Calculated properties

nickel monosilicide (NiSi) in Pnma, orthorhombic, MnP-type, b < a < c, uniaxial strain perpendicular to (100), transverse lattice vectors fixed / r2SCAN / P-wave modulus M at small strain: 309 GPa
tantalum nitride (TaN) in P$\bar{6}$m2, hexagonal, WC prototype, uniaxial deformation normal to the (11$\bar{2}$0) plane, zero transverse strain / r2SCAN / P-wave modulus M at small strain: 677 GPa
molybdenum disilicide (MoSi$_2$) in I4/mmm, tetragonal, C11b-type structure, uniaxially strained normal to (001), without Poisson contraction / r2SCAN / P-wave modulus M at small strain: 539 GPa
ruthenium (Ru) in P6$_3$/mmc, hexagonal, uniaxial deformation normal to the (10$\bar{1}$0) planes, Poisson effect suppressed / r2SCAN / P-wave modulus M at small strain: 603 GPa
W in Im-3m, in uniaxial strain normal to (100), lateral lattice held / r2SCAN / P-wave modulus M at small strain: 567 GPa